Formula, Space group, Theory, Harmonic mean of the directional hole effective masses [m0]
rhombohedral HgZn3S3Se, R3m, DFT (LDA), 0.298
trigonal YAlN2, P3m1, DFT-r2SCAN, 1.810